DFT results

Task: estimate the GW (G₀W₀@r2SCAN) result for Sr2FeAsO6 (I4/m) (spins alternating (001) planes) (remark: doubtful: differences from other cells or methods may come from unequal k-meshes, smearings or other settings).
Answer: calculated band gap E_g 2.83 eV

Task: estimate the HSE06+D3(BJ) result for HfTiSn₂Se₂Te₆ (P1, no. 1).
Answer: calculated band gap E_g 0.00 eV

Q: What does DFT (r2SCAN) give for rock-salt VN (Fm-3m)?
A: The calculated band gap E_g is 0.00 eV.
As measured, it has a band gap of 0 eV (NaCl type, a metal, no gap).

Q: What does rev-vdW-DF2 give for Nb₂MoSe₆ (C2/m, no. 12)?
A: The calculated band gap E_g is 0.00 eV.

Q: What does hybrid DFT (HSE06) give for HoKSe₂ (R3̄m, no. 166)?
A: The calculated band gap E_g is 2.70 eV.

Q: What does rSCAN give for Li₂PbGeS₃Se (Cmc2₁, no. 36) (Cm ordering, 39% unlike pairs)?
A: The calculated band gap E_g is 2.42 eV.

Q: What does DFT (LDA) give for MgTi₃Pt₄ (R3̄m, no. 166)?
A: The calculated band gap E_g is 0.00 eV.

Task: estimate the evGW@r2SCAN result for Ca₃P₂ (P6₃/mmc, no. 194).
Answer: calculated band gap E_g 3.09 eV

Q: What does r2SCAN0 give for chalcopyrite ZnGeAs2 (I-42d) (+1.6% uniaxial strain along [100])?
A: The calculated band gap E_g is 1.73 eV.
When unstrained ZnGeAs2 (chalcopyrite, I-42d) is measured, the band gap is 1.15 eV (at Γ).

Task: estimate the hybrid DFT (HSE06) result for PbAs (P3̄m1, no. 164).
Answer: calculated band gap E_g 0.00 eV

Task: estimate the optB88-vdW result for La₂NiAs (Pnma, no. 62).
Answer: calculated band gap E_g 0.00 eV

Task: estimate the DFT (r2SCAN) result for Mg₄Pt₃In (P4/mmm, no. 123).
Answer: calculated band gap E_g 0.00 eV